Calculated properties

[HSE] Si26BC24N (Pm): computed bandgap energy = 0.00 eV
[HSE] As4S4 (I-42m): computed bandgap energy = 2.16 eV; vs observed: As4S4 (realgar, P21/c): optical gap = 2.4 eV (photoconductivity)